Compound, Symmetry, System, Functional, Remark, μp normal to the strained plane at 300 K [cm² V⁻¹ s⁻¹]
Y2ScInN4, "P4mm, no. 99", -, PBEsol on HSE06 bands + SOC, doubtful, 20.34
ordered MgS0.5Te0.5, "P3m1, no. 156", +0.75% (0001) biaxial strain, PBEsol on HSE06 bands + SOC, doubtful, 1.471
InAlPAs, "R3m, no. 160", -, PBEsol on HSE06 bands + SOC, doubtful, 95.45